Calculated properties

Formula & Symmetry & Case & Method & Remark & Result \\
\hline
bilayer of BiTeBr (Br-Bi-Te from the bottom) on BiTeBr (Te-Bi-Br from the bottom) with its upper layer shifted 5/12 of the cell's long diagonal from AbC CbA stacking & - & sites lettered from the bottom, anions in capitals, AbC AcB is at 1/3 & r2SCAN+rVV10 & not checked against measurements & ΔE vs. AbC AcB stacking 11.10 meV per unit cell; distance from the top atomic plane of the lower layer to the bottom atomic plane of the upper layer 3.072 Å; Δφ (electrostatic potential in vacuum, above minus below) -10.8 mV \\
Si3Ge (P-4m2) with Pb on 2.08% of the Si sites (7.5×10²⁰ cm⁻³) & - & ordered alloy, periodic array of neutral dopants, site beside 2 Si and 2 Ge, at the undoped r2SCAN lattice, site symmetry mm2, no spin-orbit coupling & r2SCAN meta-GGA & not checked against measurements & calculated E$_{g}$ (undoped host) 0.553 eV \\
Nb/Nb(100), single adatom & - & - & r2SCAN+rVV10 & - & nearest-neighbor Nb distance at the lowest-energy site 2.60 Å; h$_{ad}$ at the global-minimum site (zero at the clean surface's outermost atom) 1.55 Å; Bader partial charge at the energetically preferred site -0.33 e; size of the adatom's Hirshfeld spin moment at its lowest-energy binding site 0.00 μ_B \\
bare CoSi2(111), ending in a Si-Co-Si trilayer & - & ordered monolayer of the phosphonic acid C4H11O3P (R-PO(OH)2 → RPO3H* + ½ H2, R = butyl), 4.1 molecules per nm², 2 per cell & r2SCAN+rVV10 on rev-vdW-DF2 geometries & not checked against measurements; a packing that reacted further is lower, so the layer may not last & reaction energy per molecule relative to the uncoated surface and gas-phase molecules (negative = favorable) -2.52 eV \\
Σ5 (310)[001] symmetric tilt boundary in fcc Cu containing interstitial N & - & 40-site bicrystal (narrowest width 3.6 Å, GBs 12 Å apart) with one N per 0.20 nm² of GB, stretched normal to the GB plane at 0 K with the lateral cell vectors frozen, strain defined with respect to the clean GB cell's length & r2SCAN meta-GGA & - & distance between the Cu-N neighbours that the load stretches most (at the highest stress) 3.25 Å; largest free-volume sphere radius at peak stress, measured to the nearest nucleus 2.3 Å; maximum lateral displacement between neighbouring atoms at peak stress 0.5 Å \\
reactant complex of the gas-phase oxidative addition Ru(acac)2(CO) + CH3CH2I → Ru(C2H5)(acac)2I(CO) & - & singlet; acac: acetylacetonate & ωB97M-V//ωB97X-D3(BJ) & not checked against measurements & ΔH(298 K) relative to separated reactants -80.2 kJ mol⁻¹ \\
clean (110) surface of molybdenum & - & band of the symmetric Mo-O stretch of O bonded to C and two Mo (2 modes per cell) at the reacting site after the step Ru(dmbd)(CO)3 → Ru(dmbd)(CO)2* + CO* (dmbd = 2,3-dimethylbutadiene), cell area 1.1 nm² & r2SCAN+rVV10 & such values missed their lab check in r2SCAN+rVV10; the product may have lower forms & ν̃_harm of the band's lowest-wavenumber component 352 cm-1; ω$_{harm}$ (highest mode of the band) 371 cm-1 \\
a-InGaZnO (In:Ga:Zn = 3:1:2) & - & Ga atom (bonded to 4 O; 3.73 Å from the defect) at interstitial H (charge -1; as H on metal; nearest metals Ga at 1.7 Å, In at 1.9 Å, In at 2.3 Å, Zn at 3.2 Å and Ga at 3.5 Å) & LAK on r2SCAN geometries & such values missed their lab check; a learned potential made the glass; usually not the lowest form at this charge; the sign means little, as η is near 1 & ⁷¹Ga QCC (C_Q) 8.1 MHz \\
a-InGaZnO (In:Ga:Zn = 4:2:3) & - & O atom (neighbours Ga at 1.90 Å (which has 4 O), Zn at 1.95 Å (4 O), In at 2.13 Å (4 O); 2.39 Å from the defect) at an O vacancy with one H 3.1 Å away (charge 0; as H on metal; the missing O was bonded to 1 In, 1 Ga and 2 Zn; the metals nearest to the vacant site are Zn at 1.9 Å, In at 2.2 Å, In at 2.4 Å, Ga at 2.7 Å and Ga at 3.4 Å) & r2SCAN meta-GGA & a learned potential made the glass; it may ionize in a larger cell; this form is never the stable one in HSE06 & atomic s spin population ρ$_{s}$ in the PAW sphere 0.004 electrons; p contribution to the atom's net spin in its projector augmented-wave (PAW) sphere 0.040 electrons \\
intermediate of the gas-phase ligand exchange Ru(CH3)Cp(CO)2 + GeH4 → RuHCp(CO)2 + GeH3CH3 & - & singlet, containing the reactant's Ru–C bond and the product's Ru–H bond but no other reacting bond & PBE0-D3(BJ)//ωB97X-D3(BJ) & not checked against measurements & ΔH(298 K) relative to separated reactants 163.8 kJ mol⁻¹ \\
TiSi2 & Cmcm & free-standing 0.95 nm diameter [001] nanowire, 18 atoms per repeat, as Ti6Si12, 300 K, current along the wire & RPBE on rescaled r2SCAN geometries & not checked against measurements; its moments gain little, and may vanish with more k-points & G$_{ball}$ (ΔE$_{F}$ = -0.2 eV) 6.09 G₀; G$_{ball}$ (ΔE$_{F}$ = -0.1 eV) 4.87 G₀; G$_{ball}$ (ΔE$_{F}$ = +0.1 eV) 2.48 G₀; G$_{ball}$ (ΔE$_{F}$ = +0.2 eV) 4.55 G₀ \\
reaction In(SiCl$_{3}$)Cl$_{2}$(g) + e⁻ → In(SiCl$_{3}$)Cl(g) + Cl⁻(g) & - & - & CCSD(T)//ωB97X-D3(BJ) & not checked against measurements & thermochemical threshold at 0 K 0.28 eV \\
CH$_{2}$CNH* → CH$_{2}$CN* + H* on the Ni/Si-terminated NiSi(010) surface (lattice parameters b < a < c) & - & - & rev-vdW-DF2 & not checked against measurements & ΔE of reaction with adsorbates at infinite separation 0.36 eV \\
reaction Rh(hfac)(CO)2* + O* → Rh(CO)2* + CF3C(O)2CHC(CF3)O* on Rh(111) precovered with 7.6 O per nm² & - & 1.57 nm² cell, hfac: hexafluoroacetylacetonate & r2SCAN+rVV10//rev-vdW-DF2 & the same calculation in rev-vdW-DF2 missed its lab check on clean surfaces' barriers; the layer rearranges into a higher form than its reference, and a lower one may exist; the layer has a lower arrangement that the search missed; the search may have missed a lower arrangement of the layer; the barrier may be too low, as DFT didn't follow the whole path; DFT didn't follow the whole path; the slab's lower magnetic state isn't used & activation energy relative to the separately adsorbed reactants 1.45 eV \\
aqueous oxidation of the Si-H bond of SiH$_{2}$(GeH$_{3}$)-H (a SiGe cluster model) by H$_{2}$O$_{2}$ with HCl & - & 3 additional explicit water molecules, 1 M preassociated etchant, single-step oxidation & ωB97M-V/SMD//B3LYP-D4 & this method missed its lab check; probably too high, as this functional overestimates saddles with a long O-O bond & Gibbs free energy barrier at 25 °C (largest rise from the reactants or any preceding minimum) 143.4 kJ mol⁻¹; lg(k/s⁻¹) per bond from Eyring theory at 25 °C and c(preassociated etchant) = 1 mol/L -12.3 \\
antiparallel bilayer of boron phosphide midway between Ab Ba and Ab Cb stacking & - & stacking sequence read from the bottom up, capital letters denote anions & HSE06-D3(BJ) on r2SCAN+rVV10 geometries & not checked against measurements; sensitive to the layer spacing, which this method didn't relax & energy relative to Ab Ba stacking -22.02 meV per unit cell \\